1. hexagonal Zr5CuSb3 in P6_3/mcm: r²SCAN+D3(BJ)+SOC DOS within ~0.4 eV of E_F 0.550 states/eV per atom
2. tetragonal ZrTiCu2Si4 in P4mm: optB88-vdW DOS within ~0.4 eV of E_F 0.414 states/eV per atom
3. tetragonal W2RhAl5 in P4/mmm, neutral antisite Al on the Rh sublattice, 32-site supercell, all Δμ = 0 relative to the elemental phases: MS-PBEl (remark: doubtful: it includes the strain energy of another functional's geometry) formation enthalpy -0.69 eV
4. monoclinic Ti5CrN6 in C2/m: DFT-PBEsol (remark: not the ground state) ΔE_f -1.68 eV/atom
5. Cs2SnHgBr6 in Fm-3m, neutral Sn vacancy, 40-atom cell, from the pure elements: DFT (r2SCAN) (remark: doubtful) formation enthalpy 0.99 eV
6. YIrGa in Pnma, (001) surface, 15.4 Å film: DFT (r2SCAN) surface energy 1.57 J/m^2
7. CsCl-type RhIn in Pm-3m, Mn substituting for Rh, 1 in 16: optPBE-vdW DOS within ~0.4 eV of E_F 0.478 states/eV per atom
8. orthorhombic Ba2HfOS3 in Immm, substitutional As impurity at the S site (next to 1 Hf), 1 of 15 replaced: DFT-PBEsol (remark: doubtful) theoretical widest DOS gap near the Fermi level E_F 0.528 eV
9. MoReS3Te in Pm: HISS DOS within ~0.4 eV of E_F 0.296 states/eV per atom
10. MnFeAl2, (110) film, thickness ~8 Å, In replacing the outermost Al atoms: DFT-PBEsol E_vac − E_F 4.14 eV
11. Zn4SiGeO8 in I-4: DFT (r2SCAN) ΔE_f -2.02 eV/atom
12. tetragonal CsRbK2Sr4Bi4 in I4mm: PET-OMat-S (machine-learned potential) ΔE_f -0.66 eV/atom